| formula | system | functional | remark | mean travel of the anions relative to the cations [Å] | effective charge of an anion over its travel [e] |
|---|---|---|---|---|---|
| Y-doped polar orthorhombic HfO2 (Pca2₁) with Y on 6.25% of cation sites and charge-compensating vacancies on 1.56% of O sites | (111) film at +2% biaxial strain, one quasi-random Hf30Y2O63 cell, uniform polarization reversal through the tetragonal structure | r2SCAN+rVV10 | the tetragonal structure is distorted | 0.492 | -1.93 |
| polar Pca2₁ phase of ZrO2 with 3.12 cat.% La and Cl on 1.56% of anion sites | stress-free, one quasi-random Zr31LaO63Cl cell, uniform polarization reversal with oxygen crossing the cation planes, through Pbcm | r2SCAN+rVV10 | - | 0.680 | -2.03 |
| HfO2 (polar orthorhombic, No. 29) doped with Si and Sn on 3.12% and 3.12% of the cation sites respectively | stress-free, one quasi-random Hf30SiSnO64 cell, uniform polarization reversal with oxygen crossing the cation planes, through Pbcm | r2SCAN+rVV10 | - | 0.748 | -2.05 |
| Lu-doped polar orthorhombic Hf0.5Zr0.5O2 (Pca2₁) with Lu on 6.25% of cation sites and charge-compensating vacancies on 1.56% of O sites | (111) film at +2% biaxial strain, one quasi-random Hf15Zr15Lu2O63 cell, uniform polarization reversal through the tetragonal structure | r2SCAN+rVV10 | - | 0.494 | -1.95 |
| sodium- and scandium-codoped wurtzite ZnO, with 8.33% and 8.33% of cation sites occupied, respectively | stress-free, one quasi-random Zn40Na4Sc4O48 cell, uniform polarization reversal through the layered hexagonal structure | r2SCAN+rVV10 | - | 1.131 | -2.02 |
| strontium- and silicon-codoped wurtzite GaN, with 25% and 25% of cation sites occupied, respectively | stress-free, one quasi-random Ga24Sr12Si12N48 cell, uniform polarization reversal through the layered hexagonal structure | r2SCAN+rVV10 | - | 1.251 | -3.05 |
| Nd-doped polar orthorhombic HfO2 (Pca2₁) with Nd on 6.25% of cation sites and charge-compensating vacancies on 1.56% of O sites | (111) film at 0% biaxial strain, one quasi-random Hf30Nd2O63 cell, uniform polarization reversal with the polar and spacer layers swapping roles | r2SCAN+rVV10 | - | 0.531 | -1.94 |
| wurtzite AlN with Si on 4.17% of the cation sites and C on 4.17% of the anion sites | stress-free, one quasi-random Al46Si2C2N46 cell, uniform polarization reversal through the layered hexagonal structure | r2SCAN+rVV10 | - | 1.177 | -3.01 |
| Pca2₁ Hf0.5Zr0.5O2:N (3.12% anion-site substitution, 1.56% of O sites vacant for charge compensation) | (111) film at -2% biaxial strain, one quasi-random Hf16Zr16O61N2 cell, uniform polarization reversal through the tetragonal structure | r2SCAN+rVV10 | the tetragonal structure is distorted | 0.546 | -1.98 |
| Ho-doped polar orthorhombic HfO2 (Pca2₁) with Ho on 6.25% of cation sites and charge-compensating vacancies on 1.56% of O sites | stress-free, one quasi-random Hf30Ho2O63 cell, uniform polarization reversal through the tetragonal structure | r2SCAN+rVV10 | the tetragonal structure is distorted | 0.537 | -1.95 |
| zinc- and zirconium-codoped wurtzite AlN, with 8.33% and 8.33% of cation sites occupied, respectively | (0001) film at +2% biaxial strain, one quasi-random Al40Zn4Zr4N48 cell, uniform polarization reversal through the layered hexagonal structure | r2SCAN+rVV10 | - | 1.057 | -3.02 |
| polar Pca2₁ phase of Hf0.5Zr0.5O2 with 3.12 cat.% Y and F on 1.56% of anion sites | stress-free, one quasi-random Zr16Hf15YO63F cell, uniform polarization reversal with oxygen crossing the cation planes, through Pbcm | r2SCAN+rVV10 | - | 0.699 | -2.00 |
| Ba-doped polar orthorhombic Hf0.25Zr0.75O2 (Pca2₁) with Ba on 6.25% of cation sites and charge-compensating vacancies on 3.12% of O sites | stress-free, one quasi-random Zr23Hf7Ba2O62 cell, uniform polarization reversal with oxygen crossing the cation planes, through Pbcm | r2SCAN+rVV10 | - | 0.647 | -2.04 |
| polar orthorhombic (Pca21) ZrO2 with Sn on 6.25% of the cation sites | (111) film at +2% biaxial strain, one quasi-random Zr30Sn2O64 cell, uniform polarization reversal through the tetragonal structure | r2SCAN+rVV10 | - | 0.493 | -1.94 |
| polar Pca2₁ phase of HfO2 with 12.5 cat.% Gd and F on 6.25% of anion sites | stress-free, one quasi-random Hf28Gd4O60F4 cell, uniform polarization reversal with the polar and spacer layers swapping roles | r2SCAN+rVV10 | - | 0.556 | -1.88 |
| zinc- and zirconium-codoped wurtzite AlN, with 16.7% and 16.7% of cation sites occupied, respectively | (0001) film at -1% biaxial strain, one quasi-random Al32Zn8Zr8N48 cell, uniform polarization reversal through the layered hexagonal structure | r2SCAN+rVV10 | - | 1.191 | -2.94 |
| wurtzite GaN with Zn on 16.7% of the cation sites and Zr on 16.7% of the cation sites | (0001) film at 0% biaxial strain, one quasi-random Ga32Zn8Zr8N48 cell, uniform polarization reversal through the layered hexagonal structure | r2SCAN+rVV10 | - | 1.224 | -2.98 |
| wurtzite GaN with Mg on 25% of the cation sites and Sn on 25% of the cation sites | stress-free, one quasi-random Ga24Mg12Sn12N48 cell, uniform polarization reversal through the layered hexagonal structure | r2SCAN+rVV10 | - | 1.278 | -2.98 |
| Sr-substituted polar orthorhombic HfO2 with Sr on 3.12% of cation sites, having compensating vacancies on 1.56% and uncompensated vacancies on 3.12% of its O sites | stress-free, one quasi-random Hf31SrO61 cell, uniform polarization reversal with the polar and spacer layers swapping roles | r2SCAN+rVV10 | - | 0.523 | -2.00 |
| Sr-substituted polar orthorhombic HfO2 with Sr on 3.12% of cation sites, having compensating vacancies on 1.56% and uncompensated vacancies on 1.56% of its O sites | stress-free, one quasi-random Hf31SrO62 cell, uniform polarization reversal with oxygen crossing the cation planes, through Pbcm | r2SCAN+rVV10 | - | 0.693 | -2.04 |